RbIrF6 (space group R-3m) | PBEsol | largest spin moment on one atom: 1.231 μB
Cu<sub>2</sub>MoCl<sub>6</sub> (space group R-3, #148) | HSE12s | largest spin moment on one atom: 1.793 μB